Simulation summary

compound  space group  case  theory  remark  result
Ba2Ta2O7  C2/m  free carriers (electrons)  r2SCAN + SOC  -  thermopower S with 1e+18 carriers/cm³ at 900 K -558 μV K⁻¹; thermopower S with 1e+19 carriers/cm³ at 900 K -361 μV K⁻¹; thermopower S with 1e+20 carriers/cm³ at 900 K -174 μV K⁻¹; thermopower S with 1e+21 carriers/cm³ at 900 K -44 μV K⁻¹
ZrAs2  Pnma  valence-band holes  r2SCAN + SOC  The undoped crystal's own electrons and holes change the coefficient by 10 μV/K or more up to 10²⁰ per cm³ at 300 K, up to 10²¹ at 600 K and up to 10²¹ at 900 K, and the second set's often at heavier doping and lower temperature too. Those values, of which some even have their sign reversed, hang on the overlap, and on giving electrons and holes the same relaxation time. r2SCAN can close a real gap. HSE06 gives these bands no gap  thermopower S with 1e+18 carriers/cm³ at 300 K -14 μV K⁻¹; thermopower S with 1e+19 carriers/cm³ at 300 K -14 μV K⁻¹; thermopower S with 1e+20 carriers/cm³ at 300 K -11 μV K⁻¹; thermopower S with 1e+21 carriers/cm³ at 300 K 21 μV K⁻¹